First-principles data

When Si3Ge (P-4m2) with In on 1.04% of the Si sites (3.8×10²⁰ cm⁻³) (ordered alloy, periodic array of neutral dopants, site beside 2 Si and 2 Ge, at the undoped r2SCAN lattice, site symmetry mm2, no spin-orbit coupling) is calculated with TASK on r2SCAN geometries (remark: the same calculation in HSE06 missed its lab check; another form is close in energy, and other methods may prefer it), the hole Drude effective mass is 0.323 m0 and the unscreened free-carrier plasma energy is 1.27 eV.
When the polar Pca2₁ phase of Hf₀.₅Zr₀.₅O₂ with 6.25 cat.% Sc and compensating vacancies on 1.56% of O sites ((001) film, biaxial strain ε = -3%, one quasi-random cation arrangement in a Hf₁₅Zr₁₅Sc₂O₆₃ cell) is calculated with r2SCAN+rVV10, the average dynamical charge of Sc, Born (transverse) is 3.93 e, the average dynamical charge of Hf, Born (transverse) is 5.22 e, the average dynamical charge of Zr, Born (transverse) is 5.32 e and the average dynamical charge of O, Born (transverse) is -2.63 e.
We ran rev-vdW-DF2//r2SCAN+rVV10 on the reaction Y(acac)3* + 3 H* (on O) → Y vacancy holding 3 H + Y(acac)3(g) at a top Y atom (originally bonded to 5 O) on clean Y₂O₃(111), bixbyite (D5_3) structure (1.94 nm² surface cell) (remark: not checked against measurements; a state may be metastable) and found that its energy cost of releasing the etch product from the surface into the gas phase is 4.83 eV.
When gaseous Se(SiH3)⁺ (triplet, cation of: (silyl)selenium) is calculated with B2GP-PLYP-D3(BJ)//ωB97X-D3(BJ) (remark: the singlet is spin-contaminated, so the true gap is probably about twice this), the ΔE(triplet → singlet) excluding zero-point energy is 0.43 eV.
We ran r2SCAN+rVV10//rev-vdW-DF2 on the dissociation step *Ti(NH)I₄ → *TiI₄ + *NH on the (100) facet of TiN terminated by both N and Ti (remark: this method puts whole depositions too far uphill; an adsorbed state has a lower form, perhaps behind a barrier) and found that its ΔE_rxn (species adsorbed separately) is 2.13 eV.
We ran DFT-r2SCAN on a Ge dangling bond (backed by two Ge and one O) with P in place of the Ge near the interface of Al2O3 on Ge(001) (0.8 Å into the Ge from interface 1, the upper (001) face of Ge against Al2O3) (remark: one site in one model; one charge is only metastable; the same calculation in HSE06 missed its lab check) and found that its energy of the 0/-1 charge transition level above the valence-band maximum of germanium is 0.73 eV and its energy of the 0/-2 charge transition level above the valence-band maximum of germanium is 0.45 eV.
We ran TASK on r2SCAN geometries on Si3Ge (P-4m2) with Bi on 12.5% of the Ge sites (1.5×10²¹ cm⁻³) (ordered alloy, periodic array of neutral dopants, at the undoped r2SCAN lattice, no spin-orbit coupling) (remark: not checked against measurements) and found that its E_F − E_C (rigid-band approximation, undoped host at the same electron concentration) is 0.611 eV and its N(E_F) of the undoped host with rigid bands filled to the same electron concentration is 6.1e+21 per eV per cm³.
When HfCl4 adsorbed on a full inhibitor layer of trimethoxy(propyl)silane (bound by Si(nPr)(OMe)3 + H* → SiC5H13O2* + CH4O; 2.5 per nm²), less one molecule per cell, on a-HfO₂ with a surface OH coverage of 6.7 per nm² (1.19 nm² supercell) is calculated with transition-state theory on HSE06-D3(BJ)//r2SCAN+rVV10 (remark: not checked against measurements; one patch of a glass that a learned potential made; with estimated vibrations), the molecular desorption activation energy from the local Arrhenius slope at 250 °C is 1.98 eV, the common logarithm of k_des in s⁻¹ for the molecularly adsorbed species leaving intact at 150 °C is -5.5, the common logarithm of k_des in s⁻¹ for the molecularly adsorbed species leaving intact at 250 °C is -1.0 and the common logarithm of k_des in s⁻¹ for the molecularly adsorbed species leaving intact at 350 °C is 2.0.
When SiCl₂I(ads) → SiCl₂(ads) + I(ads) on TiSi(210) (Si termination, b < c < a setting) is calculated with RPBE//rev-vdW-DF2 (remark: the top lies below the separated reactants or products), the forward barrier E_a,fwd, referenced to the adsorbed reactant is 0.05 eV.
We ran LDA on r2SCAN+rVV10 geometries on a free-standing (101) film of 8 cation layers cut from polar orthorhombic (Pca21) Hf0.5Zr0.5O2 (polar axis c, Hf and Zr in alternate planes, bare) (remark: not checked against measurements) and found that its energy of the parent bulk crystal relative to the bulk monoclinic (P21/c) phase is 43.3 meV per cation and its vacuum level (VL) offset of the +P face with respect to the −P face is -1.95 eV.
We ran ωB97M-V//ωB97X-D3(BJ) on the gas-phase fragmentation [BClI₂]⁺ (rearranged structure) → [BI₂]⁺ + Cl (remark: not checked against measurements) and found that its ΔE of dissociation at 0 K is 2.42 eV.
When the gas-phase reaction LaCp2(tBu) → LaCp2 + tBu is calculated with PBE0-D3(BJ) (remark: not checked against measurements), the bond dissociation enthalpy at 298 K is 211.7 kJ mol⁻¹ and the reaction entropy change at 298 K, 1 bar is 194 J/(mol K).
When anatase-phase TiO₂ with 1 Ti replaced by B and 1 O replaced by F in a cell of 8 formula units (energetically preferred among sampled configurations, mechanically free, P1 structure, axes a ≤ b of the anatase parent cell) is calculated with DFT (LDA) (remark: not checked against measurements; includes local shifts around the defects), the site-averaged Ti polar displacement δ_a is 0.006 angstrom, the average Ti polar off-centering along b is 0.010 angstrom and the average polar displacement of Ti along c is 0.038 angstrom.
When the reaction O-[C4H12NSi]* + AlMe3 → O-AlMe2* + [C4H12NSi]Me (AlMe3 = trimethylaluminium) at a full inhibitor layer of bis(dimethylamino)dimethylsilane (bound by SiMe2(NMe2)2 + H* → SiC4H12N* + C2H7N; 1.8 per nm²) on amorphous Al2O3 with 7.2 OH per nm² (1.11 nm² cell, gas at 10 Pa) is calculated with transition-state theory on rev-vdW-DF2//r2SCAN+rVV10 (remark: not checked against measurements; from a constrained structure, not a true saddle; one patch of a glass that a learned potential made; the slab has a lower form; with estimated vibrations), the log10 of net reaction events per site per second at 150 °C, disregarding competing reactions is -9.9, the log10 of net reaction events per site per second at 250 °C, disregarding competing reactions is -7.1 and the log10 of net reaction events per site per second at 350 °C, disregarding competing reactions is -6.3.
When ethanol adsorbed on (0001) surface of wurtzite CoO bearing 5.7 bridging OH groups per square nanometre, representing cobalt native oxide (1.40 nm² supercell) is calculated with r2SCAN+rVV10 (remark: not checked against measurements; includes a rearrangement of the surface), the energy of molecular adsorption, with negative values meaning bound is -1.16 eV.
When a C atom (in a molecule with no bond to the surface; bonded to 3 H and C; one of 2 alike) of intact adsorbed iPrOH on TMS-functionalized α-cristobalite SiO₂(101) with 2.4 O-TMS and 2.4 OH per nm² (surface concentration Γ = 0.61 nm⁻²) is calculated with r2SCAN on r2SCAN+rVV10 geometries (remark: one of several forms of this termination), the Bader effective charge of carbon in the ground state is 0.21 e, the q_Bader(C) with the core hole (hole charge included) is -1.11 e, the number of electrons gained by the adsorbate on core-hole formation from Bader analysis, which overestimates the charge transfer is 0.07 and the initial-state ΔBE(C 1s) range across like atoms (max − min) is 0.05 eV.
We ran HSE06 (relaxed in HSE06) on a single N-for-O substitution in amorphous-phase InGaZnO₄ (O site originally coordinated by Ga (1.89 Å), Zn (2.02 Å) and In (2.18 Å)) (remark: a learned potential made the glass; not checked against measurements, and a related check on crystals missed; one site in one model) and found that its donor ionization energy (+/0) is 1.35 eV, its trap depth E_c − E_t (0/−) is 0.93 eV, its trap level E_t − E_v (+/−) is 1.37 eV, its trap level E_t − E_v (+/0) is 1.17 eV and its acceptor ionization energy (0/−) is 1.58 eV.
When the gas-phase oxidative addition Pt(acac)2 + NH3 → PtH(acac)2(NH2) (acac: acetylacetonate) is calculated with PW6B95-D3(BJ)//ωB97X-D3(BJ) (remark: the same calculation in ωB97M-V missed its lab check on transition metals' reaction enthalpies; a species has a lower, rearranged form), the ΔH_r(T = 298 K) is 104.0 kJ mol⁻¹.
We ran ωB97M-V//ωB97X-D3(BJ) on the gas-phase dissociative ionization e⁻ + HNEtMe → CH2NHMe + CH3⁺ + 2 e⁻ (parent molecule: ethylmethylamine) and found that its reaction threshold energy from thermochemistry at 0 K is 13.18 eV.
We ran binary-encounter-Bethe (BEB) theory on Hartree-Fock orbitals with an ωB97M-V threshold on gaseous RuO(OH)2 (name: dihydroxooxoruthenium) (remark: not checked against measurements; Hartree-Fock's electronic state may differ from DFT's; a ground state's spin is unsure) and found that its electron-impact ionization rate constant (Maxwellian EEDF, T_e = 2 eV) is 1e-16 m³/s, its electron-impact ionization rate constant (Maxwellian EEDF, T_e = 3 eV) is 1e-15 m³/s, its electron-impact ionization rate constant (Maxwellian EEDF, T_e = 5 eV) is 8e-15 m³/s and its electron-impact ionization rate constant (Maxwellian EEDF, T_e = 10 eV) is 4.9e-14 m³/s.
We ran DD-RSH-CAM on the point defect Cu(Si) in GeSi₃ in P-4m2, No. 115 (ordered alloy, host site 2g (neighbors: 2 × Si, 2 × Ge, ⟨d⟩ = 2.38 Å)) and found that its d_NN(Cu–Si) at q = 0 is 2.29 angstrom, its Cu displacement from the ideal lattice site, charge state 0 is 0.19 angstrom, its d_NN(Cu–Si) at q = -1 is 2.27 angstrom, its Cu displacement from the ideal lattice site, charge state -1 is 0.12 angstrom, its d_NN(Cu–Si) at q = -2 is 2.27 angstrom and its Cu displacement from the ideal lattice site, charge state -2 is 0.11 angstrom.
When O_N in the TiN(001)/a-SiO₂/TiN(001) stack with 1.7 excess O per nm² (electrode side of interface 2, 4.2 Å from the interface, 6 Ti neighbours, 8.6×10¹³ /cm²) is calculated with LAK (remark: one site in one model; not checked against measurements), the formation energy at the metal gate Fermi level, chemical potentials from O₂ and N₂ molecules is -1.55 eV.
When Ta migration by the interstitial mechanism in HfN in Fm-3m is calculated with DFT-r2SCAN, the QTAIM charge of Ta in the ground-state configuration is 0.66 e, the Ta magnetic moment in the lowest-energy configuration is 0.0 μ_B, the relaxation volume Ω_rel of the lowest-energy state is 29.2 Å^3, the shortest Ta-N distance in the lowest-energy state is 2.04 angstrom and the shortest Ta-Hf distance in the lowest-energy state is 2.30 angstrom.
We ran r2SCAN+rVV10//rev-vdW-DF2 on H₂O adsorbed on RhAl(110) exposing both Al and Rh atoms (remark: the same calculation in rev-vdW-DF2 missed its lab check) and found that its energy of adsorption (negative = exothermic) is -0.60 eV.